When the aqueous cleavage of the Al-N bond of Al(OH)2(H2O)-NHAl(OH)2(H2O) (a cluster model of AlN) by water (helped by NH3) (3 further explicit waters, etchant at 1 mol/L, hydrolysis) is calculated with ωB97M-V/SMD//B3LYP-D4 (remark: this method missed its lab check; the metal has fewer neighbors than in many solids, so may react far more easily than its film; the metal may hold too few waters; ωB97M-V's barriers on metals are below measured ones; forms with a further bridge, which can be much lower, were left out), the gas-phase electronic part of the Gibbs energy barrier at 25 °C is 24.5 kJ/mol, the continuum solvation part of the Gibbs energy barrier at 25 °C is 25.6 kJ/mol, the zero-point part of the Gibbs energy barrier at 25 °C is -6.1 kJ/mol, the thermal enthalpy part of the Gibbs energy barrier at 25 °C is -2.2 kJ/mol and the entropic (-TΔS) part of the Gibbs energy barrier at 25 °C is 5.3 kJ/mol.
When Ge–N bond cleavage in GeF3-NHGe(OH)3 (a cluster model of an oxidized germanium nitride surface) by HF2⁻ in aqueous solution (extra explicit waters: 3, etchant: 1 M, mechanism: associative) is calculated with ωB97M-V/SMD//B3LYP-D4 (remark: this method missed its lab check), the gas-phase electronic part of the Gibbs energy barrier at 25 °C is -7.6 kJ/mol, the continuum solvation part of the Gibbs energy barrier at 25 °C is 65.4 kJ/mol, the zero-point part of the Gibbs energy barrier at 25 °C is -6.2 kJ/mol, the thermal enthalpy part of the Gibbs energy barrier at 25 °C is 2.0 kJ/mol and the entropic (-TΔS) part of the Gibbs energy barrier at 25 °C is -5.5 kJ/mol.
When the aqueous-phase hydrolysis of the Si-O linkage by water in the Si(OSiH3)(OH)2-OSiH3 cluster representing SiO2 (with 1 more explicit water, in pure H2O, adduct-forming associative path) is calculated with ωB97M-V/SMD//B3LYP-D4 (remark: this method missed its lab check), the gas-phase electronic part of the Gibbs energy barrier at 25 °C is 39.6 kJ/mol, the continuum solvation part of the Gibbs energy barrier at 25 °C is 15.3 kJ/mol, the zero-point part of the Gibbs energy barrier at 25 °C is 8.1 kJ/mol, the thermal enthalpy part of the Gibbs energy barrier at 25 °C is -8.9 kJ/mol and the entropic (-TΔS) part of the Gibbs energy barrier at 25 °C is 58.2 kJ/mol.
We ran ωB97M-V/SMD//B3LYP-D4 on Ge-H bond cleavage in GeH2(SiH3)-H, a SiGe cluster model, by aqueous HF with H3O⁺ (direct reaction with 1 M pre-associated etchant without forming an adduct, 3 extra explicit solvent waters) (remark: this method missed its lab check; ωB97M-V's barriers for Ge and SiGe are far above those from measured etch rates) and found that its gas-phase electronic part of the Gibbs energy barrier at 25 °C is 76.6 kJ/mol, its continuum solvation part of the Gibbs energy barrier at 25 °C is 11.8 kJ/mol, its zero-point part of the Gibbs energy barrier at 25 °C is 0.4 kJ/mol, its thermal enthalpy part of the Gibbs energy barrier at 25 °C is 2.4 kJ/mol and its entropic (-TΔS) part of the Gibbs energy barrier at 25 °C is 43.9 kJ/mol.
When the wet-etch step in which aqueous F⁻ together with NH4⁺ breaks the Si-O bond of Si(OSiH3)2(OH)-OH (cluster model for SiO2) (extra explicit H2O: 3, etchant: 1 mol/L, preassociated, mechanism: associative) is calculated with ωB97M-V/SMD//B3LYP-D4 (remark: this method missed its lab check), the gas-phase electronic part of the Gibbs energy barrier at 25 °C is -36.0 kJ/mol, the continuum solvation part of the Gibbs energy barrier at 25 °C is 37.1 kJ/mol, the zero-point part of the Gibbs energy barrier at 25 °C is -0.8 kJ/mol, the thermal enthalpy part of the Gibbs energy barrier at 25 °C is -4.3 kJ/mol and the entropic (-TΔS) part of the Gibbs energy barrier at 25 °C is 65.0 kJ/mol.
We ran ωB97M-V/SMD//B3LYP-D4 on F⁻-mediated aqueous Si-O bond scission in Si(CH2Cl)(CH3)2-OSiH3, modelling a silylated oxide or a low-k film (extra explicit waters: 3, etchant: 1 M, mechanism: associative) (remark: this method missed its lab check) and found that its gas-phase electronic part of the Gibbs energy barrier at 25 °C is -81.2 kJ/mol, its continuum solvation part of the Gibbs energy barrier at 25 °C is 86.1 kJ/mol, its zero-point part of the Gibbs energy barrier at 25 °C is 13.6 kJ/mol, its thermal enthalpy part of the Gibbs energy barrier at 25 °C is -4.6 kJ/mol and its entropic (-TΔS) part of the Gibbs energy barrier at 25 °C is 66.7 kJ/mol.
We ran ωB97M-V/SMD//B3LYP-D4 on the aqueous cleavage of the Si-O bond of Si(OSiH3)(OH)2-OSiH3 (a cluster model of SiO2) by OH⁻ (no further explicit waters, etchant at 1 mol/L, associative path) (remark: this method missed its lab check; with so few waters the barrier may be far off) and found that its gas-phase electronic part of the Gibbs energy barrier at 25 °C is 13.7 kJ/mol, its continuum solvation part of the Gibbs energy barrier at 25 °C is 37.5 kJ/mol, its zero-point part of the Gibbs energy barrier at 25 °C is -0.3 kJ/mol, its thermal enthalpy part of the Gibbs energy barrier at 25 °C is -3.6 kJ/mol and its entropic (-TΔS) part of the Gibbs energy barrier at 25 °C is 8.6 kJ/mol.
We ran ωB97M-V/SMD//B3LYP-D4 on the aqueous cleavage of the Ge-Ge bond of GeH-Ge at a corner of a ten-atom cage cut from germanium and capped with H, as on a (111) face (a cluster model of germanium) by F⁻ (3 more waters included explicitly, 1 mol dm⁻³ etchant, proceeds directly with no adduct) (remark: this method missed its lab check; ωB97M-V's barriers for Ge and SiGe are far above those from measured etch rates) and found that its gas-phase electronic part of the Gibbs energy barrier at 25 °C is 8.4 kJ/mol, its continuum solvation part of the Gibbs energy barrier at 25 °C is 103.5 kJ/mol, its zero-point part of the Gibbs energy barrier at 25 °C is -9.3 kJ/mol, its thermal enthalpy part of the Gibbs energy barrier at 25 °C is 0.4 kJ/mol and its entropic (-TΔS) part of the Gibbs energy barrier at 25 °C is 57.2 kJ/mol.
We ran ωB97M-V/SMD//B3LYP-D4 on the aqueous cleavage of the Cd-Te bond of Cd(OH)(H2O)2-TeH (a cluster model of CdTe) by H3PO4 (3 further explicit waters, etchant at 1 mol/L, a path on which the metal first binds the new group) (remark: this method missed its lab check; the metal has fewer neighbors than in many solids, so may react far more easily than its film; the metal may hold too few waters; ωB97M-V's barriers on metals are below measured ones) and found that its gas-phase electronic part of the Gibbs energy barrier at 25 °C is 100.5 kJ/mol, its continuum solvation part of the Gibbs energy barrier at 25 °C is -32.0 kJ/mol, its zero-point part of the Gibbs energy barrier at 25 °C is -12.0 kJ/mol, its thermal enthalpy part of the Gibbs energy barrier at 25 °C is 5.3 kJ/mol and its entropic (-TΔS) part of the Gibbs energy barrier at 25 °C is -9.9 kJ/mol.
We ran ωB97M-V/SMD//B3LYP-D4 on the aqueous scission of the zirconium–oxygen bond in Zr(OH)2F-OZr(OH)3 (a molecular model for ZrO2) by HF in the presence of H3O⁺ (1 M pre-complexed etchant, +3 explicit H2O, new metal-ligand bond forms first) (remark: this method missed its lab check; the metal has fewer neighbors than in many solids, so may react far more easily than its film; the metal may hold too few waters; ωB97M-V's barriers on metals are below measured ones; forms with a further bridge, which can be much lower, were left out) and found that its gas-phase electronic part of the Gibbs energy barrier at 25 °C is 114.9 kJ/mol, its continuum solvation part of the Gibbs energy barrier at 25 °C is -57.4 kJ/mol, its zero-point part of the Gibbs energy barrier at 25 °C is -5.2 kJ/mol, its thermal enthalpy part of the Gibbs energy barrier at 25 °C is -0.1 kJ/mol and its entropic (-TΔS) part of the Gibbs energy barrier at 25 °C is 0.5 kJ/mol.
We ran ωB97M-V/SMD//B3LYP-D4 on Mo–O bond scission in MoO2(OH)-OMoO2OH, a molecular model of MoO3, via acidic hydrolysis with H3O⁺ in water (with 3 extra water molecules treated explicitly, 1 mol L⁻¹ etchant, via hydrolysis) (remark: this method missed its lab check; the metal has fewer neighbors than in many solids, so may react far more easily than its film; the metal may hold too few waters; ωB97M-V's barriers on metals are below measured ones; forms with a further bridge, which can be much lower, were left out) and found that its gas-phase electronic part of the Gibbs energy barrier at 25 °C is -53.3 kJ/mol, its continuum solvation part of the Gibbs energy barrier at 25 °C is 21.9 kJ/mol, its zero-point part of the Gibbs energy barrier at 25 °C is 14.9 kJ/mol and its thermal enthalpy part of the Gibbs energy barrier at 25 °C is -5.1 kJ/mol.
We ran ωB97M-V/SMD//B3LYP-D4 on low-k organosilicate cluster model Si(CH3)2O(SiH2O) (ring), Si-O bond of Si(CH3)2-O, aqueous cleavage by HF2⁻ (extra explicit waters: 3, etchant: 1 M, mechanism: associative) (remark: this method missed its lab check) and found that its gas-phase electronic part of the Gibbs energy barrier at 25 °C is -70.8 kJ/mol, its continuum solvation part of the Gibbs energy barrier at 25 °C is 46.1 kJ/mol, its zero-point part of the Gibbs energy barrier at 25 °C is 6.4 kJ/mol, its thermal enthalpy part of the Gibbs energy barrier at 25 °C is 1.3 kJ/mol and its entropic (-TΔS) part of the Gibbs energy barrier at 25 °C is 49.5 kJ/mol.
We ran ωB97M-V/SMD//B3LYP-D4 on aq. HO2⁻ oxidation of SiH2(GeH3)-GeH3 (Si-Ge bond, cluster model for SiGe) (+1 explicit H2O, [etchant] = 1 M, multi-step oxidation mechanism) (remark: this method missed its lab check; with so few waters the barrier may be far off; ωB97M-V's barriers for Ge and SiGe are far above those from measured etch rates) and found that its gas-phase electronic part of the Gibbs energy barrier at 25 °C is -137.2 kJ/mol, its continuum solvation part of the Gibbs energy barrier at 25 °C is 129.1 kJ/mol, its zero-point part of the Gibbs energy barrier at 25 °C is 0.9 kJ/mol, its thermal enthalpy part of the Gibbs energy barrier at 25 °C is 2.1 kJ/mol and its entropic (-TΔS) part of the Gibbs energy barrier at 25 °C is 43.7 kJ/mol.
We ran ωB97M-V/SMD//B3LYP-D4 on HF2⁻-induced splitting of Ga(OH)2(H2O)-NHGa(OH)2(H2O) (GaN model cluster) at its Ga–N bond under aqueous conditions (pathway with the entering group first bound to the metal, at 1 M etchant with 3 more explicit waters) (remark: this method missed its lab check; the metal has fewer neighbors than in many solids, so may react far more easily than its film; the metal may hold too few waters; ωB97M-V's barriers on metals are below measured ones; forms with a further bridge, which can be much lower, were left out) and found that its gas-phase electronic part of the Gibbs energy barrier at 25 °C is 35.1 kJ/mol, its zero-point part of the Gibbs energy barrier at 25 °C is -4.0 kJ/mol, its thermal enthalpy part of the Gibbs energy barrier at 25 °C is -2.2 kJ/mol and its entropic (-TΔS) part of the Gibbs energy barrier at 25 °C is 4.4 kJ/mol.
When the aqueous oxidation of the SiHF-Si back bond at an edge site of an H-capped Si10 cluster modelling silicon (100), by H2O2 with HCl (3 additional explicit water molecules, 1 M preassociated etchant, single-step oxidation) is calculated with ωB97M-V/SMD//B3LYP-D4 (remark: this method missed its lab check), the gas-phase electronic part of the Gibbs energy barrier at 25 °C is 80.9 kJ/mol, the continuum solvation part of the Gibbs energy barrier at 25 °C is -53.5 kJ/mol, the zero-point part of the Gibbs energy barrier at 25 °C is -0.8 kJ/mol, the thermal enthalpy part of the Gibbs energy barrier at 25 °C is -0.3 kJ/mol and the entropic (-TΔS) part of the Gibbs energy barrier at 25 °C is 58.9 kJ/mol.
We ran ωB97M-V/SMD//B3LYP-D4 on the wet-etch step in which aqueous F⁻ together with NH4⁺ breaks the Si-Ge bond of SiH2(GeH3)-GeH3 (cluster model for SiGe) (extra explicit H2O: 3, etchant: 1 mol/L, preassociated, mechanism: associative) (remark: this method missed its lab check; ωB97M-V's barriers for Ge and SiGe are far above those from measured etch rates) and found that its gas-phase electronic part of the Gibbs energy barrier at 25 °C is 52.8 kJ/mol, its continuum solvation part of the Gibbs energy barrier at 25 °C is -14.4 kJ/mol, its zero-point part of the Gibbs energy barrier at 25 °C is -5.3 kJ/mol, its thermal enthalpy part of the Gibbs energy barrier at 25 °C is 0.7 kJ/mol and its entropic (-TΔS) part of the Gibbs energy barrier at 25 °C is 52.3 kJ/mol.
We ran ωB97M-V/SMD//B3LYP-D4 on In–As bond scission in In(OH)2(H2O)-AsH2, a molecular model of InAs, via acidic hydrolysis with H3O⁺ in water (with 2 extra water molecules treated explicitly, 1 mol L⁻¹ etchant, via hydrolysis) (remark: this method missed its lab check; the metal has fewer neighbors than in many solids, so may react far more easily than its film; the metal may hold too few waters; ωB97M-V's barriers on metals are below measured ones) and found that its gas-phase electronic part of the Gibbs energy barrier at 25 °C is 155.2 kJ/mol, its continuum solvation part of the Gibbs energy barrier at 25 °C is -38.0 kJ/mol, its zero-point part of the Gibbs energy barrier at 25 °C is -15.5 kJ/mol, its thermal enthalpy part of the Gibbs energy barrier at 25 °C is -3.5 kJ/mol and its entropic (-TΔS) part of the Gibbs energy barrier at 25 °C is 6.3 kJ/mol.
When In–P bond cleavage in In(OH)2(H2O)-PH2 (a cluster model of InP) by HBr in aqueous solution (1 M pre-complexed etchant, +3 explicit H2O, new metal-ligand bond forms first) is calculated with ωB97M-V/SMD//B3LYP-D4 (remark: this method missed its lab check; the metal has fewer neighbors than in many solids, so may react far more easily than its film; the metal may hold too few waters; ωB97M-V's barriers on metals are below measured ones), the gas-phase electronic part of the Gibbs energy barrier at 25 °C is 112.6 kJ/mol, the continuum solvation part of the Gibbs energy barrier at 25 °C is -12.6 kJ/mol, the thermal enthalpy part of the Gibbs energy barrier at 25 °C is -5.0 kJ/mol and the entropic (-TΔS) part of the Gibbs energy barrier at 25 °C is 10.8 kJ/mol.
We ran ωB97M-V/SMD//B3LYP-D4 on H3PO4-mediated Ge–Si bond hydrolysis in GeH(SiH3)(OH)–SiH3 (SiGe cluster model) in water (3 more waters included explicitly, 1 mol dm⁻³ etchant, proceeds directly with no adduct) (remark: this method missed its lab check; ωB97M-V's barriers for Ge and SiGe are far above those from measured etch rates) and found that its gas-phase electronic part of the Gibbs energy barrier at 25 °C is 125.6 kJ/mol, its continuum solvation part of the Gibbs energy barrier at 25 °C is -10.7 kJ/mol, its zero-point part of the Gibbs energy barrier at 25 °C is -2.0 kJ/mol, its thermal enthalpy part of the Gibbs energy barrier at 25 °C is -1.6 kJ/mol and its entropic (-TΔS) part of the Gibbs energy barrier at 25 °C is 57.5 kJ/mol.
When the aqueous oxidation of the Si-Si bond of SiF3-SiH2F (a cluster model of silicon) by HO2⁻ (3 further explicit waters, etchant at 1 mol/L, multistep oxidation) is calculated with ωB97M-V/SMD//B3LYP-D4 (remark: this method missed its lab check), the gas-phase electronic part of the Gibbs energy barrier at 25 °C is 56.9 kJ/mol, the continuum solvation part of the Gibbs energy barrier at 25 °C is -3.9 kJ/mol, the zero-point part of the Gibbs energy barrier at 25 °C is -10.3 kJ/mol, the thermal enthalpy part of the Gibbs energy barrier at 25 °C is -2.5 kJ/mol and the entropic (-TΔS) part of the Gibbs energy barrier at 25 °C is 6.9 kJ/mol.
We ran ωB97M-V/SMD//B3LYP-D4 on silicon nitride Si-N scission by OH⁻ with N(CH3)4⁺ (aqueous, cluster model Si(NH2)2(OH)-N(SiH3)2) (extra explicit H2O: 3, etchant: 1 mol/L, preassociated, mechanism: associative) (remark: this method missed its lab check; ωB97M-V's Si-N barriers are far below those from measured etch rates) and found that its gas-phase electronic part of the Gibbs energy barrier at 25 °C is 23.2 kJ/mol, its continuum solvation part of the Gibbs energy barrier at 25 °C is 25.0 kJ/mol, its zero-point part of the Gibbs energy barrier at 25 °C is 2.7 kJ/mol, its thermal enthalpy part of the Gibbs energy barrier at 25 °C is -4.1 kJ/mol and its entropic (-TΔS) part of the Gibbs energy barrier at 25 °C is 10.4 kJ/mol.